First-principles data

cubic In<sub>2</sub>PAs (F-43m) / GFN1-xTB (tight binding) / softest optical mode frequency at q = 0 (negative if unstable) 17.91 cm⁻¹
trigonal WMoN<sub>2</sub> (P-3m1), biaxial ε<sub>∥</sub> = +2%, (0001) plane / revTPSS / average DOS within approximately ±0.2 eV of the Fermi level 0.457 states/eV per atom / average Fermi velocity 6.974 10⁵ m/s
PtNiGeSi (Pm) / r2SCAN meta-GGA / average DOS within approximately ±0.2 eV of the Fermi level 0.235 states/eV per atom
Bi<sub>5</sub>SbSeTe<sub>8</sub>, free-standing 2D crystal, biaxially strained in plane by -2% / PET-MAD-S 1.6 (machine-learned potential) / strain energy 5.177 meV atom⁻¹ / mean in-plane 2D stress (positive = tensile) -1.312 N/m